At the r2SCAN on r2SCAN+rVV10 geometries level, a surface Ru atom (bonded to O and 9 Ru, and to In of the adsorbate; 1.2 Å below the adsorbate-free surface's top heavy atom; one of 3 alike) beside intact adsorbed InMe3 on Ru(0001) with a quarter monolayer of atomic oxygen adsorbed at hcp hollows in a (2×2) arrangement (coverage 0.99 per nm²) (remark: at best metastable, as a reacted form is lower) shows a Bader effective charge of ruthenium in the ground state of 0.20 e and a net Bader charge of the core-ionized ruthenium atom, core-hole charge included of -0.12 e.